Relaxed structures from a DFT study of acetone adsorbed on bare monoclinic ZrO2(-111)

They can include metastable forms and reference structures, such as a clean host or a free molecule. Learned potentials proposed many of the starting structures, and made any amorphous part.

A slab (C3H6O73Zr36), relaxed in r2SCAN+rVV10 with the first 36 atoms held:
118
Lattice="11.9703 0 0 -4.9808 11.1149 0 0 0 30" pbc="T T F"
O 8.003 3.232 5
O 2.352 6.937 5
O -3.298 10.642 5
O 10.682 0.442 5.446
O 5.032 4.147 5.446
O -0.619 7.852 5.446
O 4.436 0.532 5.537
O -1.214 4.237 5.537
O 5.106 7.942 5.537
O 8.232 0.659 5.926
Zr 9.528 2.347 5.899
O 2.582 4.364 5.926
Zr 3.877 6.052 5.899
O -3.069 8.069 5.926
Zr -1.773 9.757 5.899
O 1.8 2.027 6.142
O 8.12 5.732 6.142
O 2.47 9.437 6.142
Zr 3.832 2.599 6.155
Zr -1.819 6.304 6.155
Zr 4.501 10.009 6.155
Zr 6.307 0.128 6.431
Zr 0.589 0.353 6.428
Zr 0.657 3.833 6.431
Zr 6.909 4.058 6.428
Zr 6.976 7.538 6.431
Zr 1.258 7.763 6.428
O 5.876 2.143 6.948
O 0.226 5.848 6.948
O 6.546 9.553 6.948
O -0.562 2.257 7.149
O 5.758 5.962 7.149
O 0.108 9.667 7.149
O 8.593 3.098 7.498
O 2.943 6.803 7.498
O -2.708 10.508 7.498
O 3.764 2.971 8.15
O -1.876 6.658 8.134
O 4.455 10.383 8.131
O 6.693 0.213 8.509
O 1.06 3.92 8.523
O 7.359 7.621 8.505
O 0.261 0.325 8.746
O 6.56 4.013 8.736
O 0.908 7.703 8.747
Zr 6.211 9.48 9.042
Zr 5.523 2.079 9.061
Zr -0.099 5.762 9.051
O 4.247 0.461 9.177
O -1.403 4.178 9.173
O 4.915 7.893 9.191
Zr -0.265 2.309 9.292
Zr 6.037 6 9.29
Zr 0.393 9.699 9.282
Zr 8.617 3.615 9.51
Zr 2.964 7.305 9.517
Zr -2.675 11.026 9.517
O 9.757 1.727 9.62
O 4.088 5.433 9.598
O -1.561 9.122 9.601
Zr 8.45 0.136 9.733
Zr -2.855 7.533 9.738
Zr 2.84 3.832 9.833
O 1.793 1.916 10.143
O 8.077 5.6 10.082
O 2.459 9.303 10.053
O 7.307 1.984 10.281
O 1.638 5.671 10.33
O -4.016 9.381 10.282
O 4.551 2.895 10.678
O -1.128 6.612 10.662
O 5.239 10.351 10.663
O -0.219 2.889 11.304
O 6.023 6.526 11.313
O 0.434 10.227 11.297
O 8.937 3.638 11.635
O -2.382 10.989 11.612
O 3.27 7.345 11.654
O 8.122 0.065 11.833
O -3.213 7.475 11.851
O 2.612 3.873 12.035
Zr 2.119 9.265 12.35
Zr -3.616 9.489 12.35
Zr 1.444 1.862 12.393
Zr 7.71 2.062 12.352
Zr 7.697 5.547 12.362
Zr 1.935 5.856 12.43
O 0.818 7.621 12.524
O 0.238 0.214 12.604
O 6.57 3.829 12.594
Zr -1.207 7.014 12.633
Zr 5.185 10.777 12.629
Zr 4.592 3.088 12.803
O 5.826 1.432 12.946
Zr -1.208 3.577 12.889
O 0.054 5.289 12.921
Zr 5.133 7.407 12.909
O 6.442 9.022 12.942
Zr -0.534 10.862 12.919
O 9.576 1.679 13.259
O -1.765 9.056 13.287
O 3.989 9.249 13.339
O 3.293 1.546 13.351
O -2.397 5.461 13.352
O 0.328 2.688 13.8
O 3.533 6.162 13.85
O 6.6 6.389 13.78
O 1.014 9.988 13.807
O 4.317 4.113 14.474
H 1.702 4.333 14.676
C 3.676 5.227 14.966
C 2.274 4.867 15.443
H 5.494 6.09 15.72
H 1.732 5.759 15.764
C 4.483 5.889 16.069
H 2.342 4.178 16.286
H 4.001 6.816 16.385
H 4.534 5.215 16.925

A slab (C3H6O73Zr36), relaxed in r2SCAN+rVV10 with the first 36 atoms held:
118
Lattice="11.9703 0 0 -4.9808 11.1149 0 0 0 30" pbc="T T F"
O 8.003 3.232 5
O 2.352 6.937 5
O -3.298 10.642 5
O 10.682 0.442 5.446
O 5.032 4.147 5.446
O -0.619 7.852 5.446
O 4.436 0.532 5.537
O -1.214 4.237 5.537
O 5.106 7.942 5.537
O 8.232 0.659 5.926
Zr 9.528 2.347 5.899
O 2.582 4.364 5.926
Zr 3.877 6.052 5.899
O -3.069 8.069 5.926
Zr -1.773 9.757 5.899
O 1.8 2.027 6.142
O 8.12 5.732 6.142
O 2.47 9.437 6.142
Zr 3.832 2.599 6.155
Zr -1.819 6.304 6.155
Zr 4.501 10.009 6.155
Zr 6.307 0.128 6.431
Zr 0.589 0.353 6.428
Zr 0.657 3.833 6.431
Zr 6.909 4.058 6.428
Zr 6.976 7.538 6.431
Zr 1.258 7.763 6.428
O 5.876 2.143 6.948
O 0.226 5.848 6.948
O 6.546 9.553 6.948
O -0.562 2.257 7.149
O 5.758 5.962 7.149
O 0.108 9.667 7.149
O 8.593 3.098 7.498
O 2.943 6.803 7.498
O -2.708 10.508 7.498
O 3.779 2.963 8.136
O -1.875 6.675 8.14
O 4.449 10.38 8.129
O 6.691 0.219 8.508
O 1.046 3.923 8.508
O 7.37 7.624 8.512
O 0.24 0.303 8.74
O 6.566 4.014 8.736
O 0.91 7.716 8.737
Zr 5.541 2.068 9.048
Zr -0.113 5.779 9.045
Zr 6.224 9.475 9.052
O 4.245 0.474 9.2
O -1.405 4.178 9.171
O 4.921 7.878 9.172
Zr -0.277 2.294 9.287
Zr 6.045 6 9.287
Zr 0.39 9.707 9.292
Zr 8.621 3.618 9.517
Zr 2.971 7.322 9.513
Zr -2.69 11.006 9.525
O 9.754 1.722 9.639
O 4.095 5.43 9.613
O -1.554 9.135 9.618
Zr 8.446 0.126 9.74
Zr 2.801 3.842 9.748
Zr -2.858 7.55 9.775
O 1.786 1.89 10.066
O 8.102 5.602 10.082
O 2.445 9.307 10.065
O 7.301 1.988 10.292
O 1.65 5.691 10.292
O -3.999 9.393 10.308
O 5.179 10.29 10.64
O 4.569 2.942 10.664
O -1.094 6.633 10.669
O -0.205 2.912 11.286
O 6.082 6.545 11.304
O 0.442 10.257 11.309
O 3.278 7.357 11.647
O 8.928 3.649 11.657
O -2.374 11.065 11.684
O 2.478 3.768 11.849
O 8.124 0.07 11.852
O -3.196 7.488 11.881
Zr 1.458 1.846 12.324
O 0.156 0.226 12.365
Zr 7.694 2.079 12.369
Zr 7.769 5.57 12.38
Zr 2.052 5.779 12.368
Zr 2.117 9.263 12.371
Zr -3.591 9.509 12.452
Zr 4.525 3.318 12.64
O 6.557 3.893 12.642
Zr -1.117 7.017 12.644
O 0.917 7.582 12.622
Zr 5.18 10.732 12.6
O 5.78 1.557 12.914
Zr -1.166 3.573 12.888
Zr 5.144 7.283 12.898
O 6.447 8.994 12.929
Zr -0.503 10.966 12.917
O 0.153 5.243 12.96
O -1.615 9.012 13.18
O 9.566 1.675 13.28
O 3.918 5.385 13.273
O 3.324 1.79 13.357
O -2.325 5.457 13.359
O 3.988 9.167 13.357
O 0.328 2.59 13.803
O 6.665 6.392 13.809
O 1.031 10.081 13.812
O -3.294 10.6 14.516
H 11.108 0.752 15.038
H 6.258 10.067 15.164
C 1.066 0.086 15.398
C 6.588 11.022 15.576
H 1.404 2.059 15.918
H 2.839 1.029 16.119
C 1.763 1.078 16.255
H 11.266 0 16.618
H 1.484 0.96 17.303
